{"formula": "reduced-density amorphous InGaZnO4 (ρ = 5.24 g cm⁻³)", "case": "O atom (bonded to 2 Ga and 2 Zn at 1.82 to 2.20 Å), pristine structure from quench run 8", "xc": "r2SCAN with semicore states", "remark": "such values missed their lab check; a learned potential made the glass", "quadrupole coupling C_Q of ¹⁷O [MHz]": -2.84}